Computed values

HSE predicts that neutral V_Hf in ordered Hf0.2Ti0.8C (#87) (40-atom cell) has a mean density of states in a window of roughly ±0.4 eV centred on E_F of 0.162 states/eV per atom.
HSE predicts that Ga_In in CuInSn2 (#123) (25% Ga) (remark: doubtful: the k-mesh, or the interpolation on it, may be too coarse) has a mean density of states in a window of roughly ±0.4 eV centred on E_F of 0.353 states/eV per atom.
TM gives Zn_Ni (next to 3 Ga, 1 La, 3 Ni and 3 Y) in LaYNi4Ga2 (#187) (1 in 16) a mean density of states in a window of roughly ±0.4 eV centred on E_F of 0.668 states/eV per atom.
HSE gives a neutral Sn-on-Mg antisite in MgSn5 (P-62m) (36-atom cell) (remark: doubtful) a mean density of states in a window of roughly ±0.4 eV centred on E_F of 0.441 states/eV per atom.
GGA-PBEsol predicts that Zr_Ti in TiV2N (#129) (1 in 8) has a mean density of states in a window of roughly ±0.4 eV centred on E_F of 0.799 states/eV per atom.
HISS predicts that Au_Hf (8-fold site) in Hf5Si3 (#193) (1 in 20) has a mean density of states in a window of roughly ±0.4 eV centred on E_F of 0.377 states/eV per atom.
r²SCAN gives YSc3Zn8 (#156) a mean density of states in a window of roughly ±0.4 eV centred on E_F of 0.722 states/eV per atom.
MS1 gives neutral V_La in La2FePdO6 (#148) (30-atom cell) (remark: not the ground state) a mean density of states in a window of roughly ±0.4 eV centred on E_F of 0.048 states/eV per atom, a near-E_F spin polarization of -4.13 %, a M_tot per cell of 15 μ_B and a maximum local spin moment of 3.989 μ_B.
r2SCAN+SOC predicts that neutral V_Pt (site 2 of 4) in Zr2Pt9Sn (#123) (24-atom cell) has a mean density of states in a window of roughly ±0.4 eV centred on E_F of 0.232 states/eV per atom.
HSE gives neutral Zr_Zn in Zr2RuZn3 (#166) (24-atom cell) a mean density of states in a window of roughly ±0.4 eV centred on E_F of 0.634 states/eV per atom.
GGA-PBEsol predicts that La2ScIr4Sb3 (#21) has a mean density of states in a window of roughly ±0.4 eV centred on E_F of 0.607 states/eV per atom.
HSE gives neutral V_Cu (site 4 of 4) in Pt3Cu7 (#2) (30-atom cell) a mean density of states in a window of roughly ±0.4 eV centred on E_F of 0.281 states/eV per atom.